Computed values

## M-type LuTaO4 (C2/c)
DFT (PBEsol) results
remark: without LO-TO splitting
highest optical phonon frequency at Γ: 808 cm⁻¹